Crystal & Space group & System & Method & Remark & Result \\
\hline
hexagonal YSi$_2$ & - & on the lattice of YGa2 & DFT-PBEsol & - & density of states within about 0.2 eV of the Fermi level 0.591 states/eV per atom; mean Fermi velocity 6.981 10⁵ m/s; elastic constant C11 76.97 GPa; elastic constant C12 92.86 GPa; elastic constant C13 30.28 GPa; elastic constant C33 106.6 GPa \\
Ni-Cu compound NiCu$_3$ & Fm$\bar{3}$m & - & DFT-PBE & - & density of states within about 0.2 eV of the Fermi level 0.439 states/eV per atom; mean Fermi velocity 5.590 10⁵ m/s \\
nickel magnesium silicide (Ni$_4$Mg$_3$Si$_3$) & Pm & on the lattice of Ni4Cd3Si3 & DFT-r2SCAN & - & density of states within about 0.2 eV of the Fermi level 0.257 states/eV per atom \\
B1 NdS & - & - & AM05+SOC & - & density of states within about 0.2 eV of the Fermi level 4.736 states/eV per atom; mean Fermi velocity 0.558 10⁵ m/s; largest spin moment on one atom 3.334 μB \\
Pb2Si3C3Sn2 & R3m & at 4 GPa & DFT-PBEsol & - & density of states within about 0.2 eV of the Fermi level 0.251 states/eV per atom \\
C1 N4 Ti5 & R$\bar{3}$m & - & DFT-PBEsol & - & density of states within about 0.2 eV of the Fermi level 0.394 states/eV per atom \\
Ge2 Ni3 Pd1 Si2 & Pm & -0.75% biaxial strain in the (010) plane & DFT-PBE & - & density of states within about 0.2 eV of the Fermi level 0.292 states/eV per atom; energy relative to the unstrained cell 0.808 meV/atom; mean in-plane stress, positive in tension -1.321 GPa \\
Cd4 S3 Sn1 Te2 & I4mm & - & DFT-r2SCAN & - & density of states within about 0.2 eV of the Fermi level 0.140 states/eV per atom \\
Mg-La compound Mg$_2$La & P6$_3$/mmc & - & DFT (LDA) & - & density of states within about 0.2 eV of the Fermi level 0.964 states/eV per atom \\
NiAs-type MoN & P6$_3$/mmc & +6.75% shear strain between [1-100] and [11-20] & DFT-PBEsol & - & density of states within about 0.2 eV of the Fermi level 0.492 states/eV per atom; mean Fermi velocity 6.737 10⁵ m/s; energy relative to the unstrained cell 29.17 meV/atom; shear stress 13.76 GPa \\
NbWSe3Te & P3m1 & - & optB88-vdW & - & density of states within about 0.2 eV of the Fermi level 0.679 states/eV per atom \\
Pd2IrNiGe2 & P-6m2 & - & revPBE & - & density of states within about 0.2 eV of the Fermi level 0.488 states/eV per atom \\
In2 Pb1 S2 Te2 & R3m & - & rev-vdW-DF2 & - & density of states within about 0.2 eV of the Fermi level 0.608 states/eV per atom \\
Pb-Bi compound PbBi & P4/mmm & - & DFT-PBE & - & density of states within about 0.2 eV of the Fermi level 0.539 states/eV per atom \\
silver chromium telluride (AgCrTe$_2$) & P$\bar{3}$m1 & - & rSCAN & - & density of states within about 0.2 eV of the Fermi level 0.266 states/eV per atom; mean Fermi velocity 4.317 10⁵ m/s; spin polarisation near the Fermi level 63.42 %; largest spin moment on one atom 3.428 μB \\
Ge1 Pt2 Ru2 Si3 & Pm & - & DFT-PBE & doubtful & density of states within about 0.2 eV of the Fermi level 0.110 states/eV per atom \\
platinum nickel silicide (Pt$_3$NiSi$_4$) & Pm & -2% biaxial strain in the (001) plane & revPBE & - & density of states within about 0.2 eV of the Fermi level 0.290 states/eV per atom \\
iron cobalt boride (FeCoB$_2$) & Pmn2$_1$ & - & DFT (LDA) & - & density of states within about 0.2 eV of the Fermi level 0.701 states/eV per atom; spin polarisation near the Fermi level -64.44 %; largest spin moment on one atom 0.966 μB \\
Pd-Pt-Sn compound PdPtSn$_8$ & C222 & +1.5% uniaxial strain along [100] & LAK & - & density of states within about 0.2 eV of the Fermi level 0.316 states/eV per atom; energy relative to the unstrained cell 1.734 meV/atom; uniaxial stress, positive in tension 1.398 GPa \\
Na3 Sb1 Te4 & Pm$\bar{3}$m & - & DFT-PBEsol & doubtful & density of states within about 0.2 eV of the Fermi level 0.786 states/eV per atom \\
Cl3 P1 Y2 & P4/mmm & -3% biaxial strain in the (100) plane & DFT-PBE & - & density of states within about 0.2 eV of the Fermi level 0.211 states/eV per atom; energy relative to the unstrained cell 26.12 meV/atom; mean in-plane stress, positive in tension -5.562 GPa \\
barium cobalt nickel telluride (Ba$_2$CoNiTe$_4$) & P4mm & - & DFT-PBEsol & - & density of states within about 0.2 eV of the Fermi level 0.621 states/eV per atom; largest spin moment on one atom 0.000 μB \\
rock-salt TiC & Fm-3m & - & DFT-PBEsol & - & density of states within about 0.2 eV of the Fermi level 0.150 states/eV per atom; Drude plasma energy (mean over directions) 3.605 eV; resistivity times mean free path, ρλ (mean over directions) 23.47 10⁻¹⁶ Ω m²; mean Fermi velocity 5.640 10⁵ m/s \\
tantalum niobium titanium nitride (TaNb$_2$TiN$_4$) & R3m & on the lattice of TaNb2VN4 & revPBE & - & density of states within about 0.2 eV of the Fermi level 0.447 states/eV per atom \\